Calculated properties

Formula	Space group	Method	Remark	E_f [eV atom⁻¹]
Zr6Cr3Ir2Au	Cmmm	DFT-PBEsol	-	-0.31
Ag₂Ta	Cmcm, orthorhombic	DFT-HSE06	doubtful: it includes the strain energy of another functional's geometry	0.48
Ca₂O₅Sc₂	C2/m, monoclinic	WC	-	-3.54
PSc₂Sn	R3̄m, rhombohedral	DFT-HSE06	-	-1.18